First-principles data

PBE+D3(BJ) run on Li2CuS2 [P-4m2], V_S (q = 0) center, under -1.5% of biaxial strain in the (001) plane (on the ordered crystal's own axes), 30-atom cell, from the pure elements (remark: doubtful: it includes the strain energy of another functional's geometry) finished: formation energy = 1.42 eV
PBEsol+D3(BJ) run on ordered SnS1.5Se0.5 [Imm2], Li_i (q = 0) center, 24-atom cell, from the pure elements (remark: doubtful: it includes the strain energy of another functional's geometry) finished: formation energy = -2.13 eV
MACE-MPA-0+D3(BJ) (machine-learned potential) run on tohdite (HAl5O8), V_O (q = 0) center (site 2 of 4), 28-atom cell, from the pure elements finished: formation energy = 8.02 eV
DFT-PBE run on Si6GeC5 [P31m], neutral H interstitial, 36-atom cell, from the pure elements finished: formation energy = 2.12 eV
DFT-PBEsol run on Hf2CSn MAX phase [P63/mmc], neutral C vacancy, 32-atom cell, from the pure elements finished: formation energy = 3.46 eV
SCAN run on HfTi2VO8 [Pm], neutral O vacancy (site 8 of 8), 24-atom cell, from the pure elements (remark: doubtful: it includes the strain energy of another functional's geometry) finished: formation energy = 6.29 eV
DFT-PBEsol run on SnSiGe2 [I-42d], neutral Ge-on-Sn antisite, under -3% of biaxial strain in the (001) plane, 32-atom cell, from the pure elements finished: formation energy = -0.09 eV
DFT-PBEsol run on NiP3 [Im-3], neutral P vacancy, 32-atom cell, Ni-rich finished: formation energy = 1.32 eV
vdW-DF run on bismuth monochloride [C2/m], V_Bi (q = 0) center (5-fold site), 24-atom cell, Cl-rich (remark: doubtful: it includes the strain energy of another functional's geometry) finished: formation energy = -0.28 eV
DFT (LDA) run on TiSnS4 [P-3m1], neutral S-on-Sn antisite, under -1.2% of biaxial strain in the (0001) plane, 24-atom cell, from the pure elements (remark: doubtful: it includes the strain energy of another functional's geometry) finished: formation energy = 1.88 eV
DFT-r2SCAN run on rhombohedral antimony, V_Sb (q = 0) center, 32-atom cell, from the pure elements (remark: doubtful: it includes the strain energy of another functional's geometry) finished: formation energy = 1.58 eV; vs lab value: Sb (rhombohedral, R-3m): vacancy formation energy = 1.4 eV
DFT-PBE run on ordered Ga0.5Al0.5N [Cm], V_Ga (q = 0) center (site 2 of 3), 24-atom cell, from the pure elements (remark: doubtful: it includes the strain energy of another functional's geometry) finished: formation energy = 7.23 eV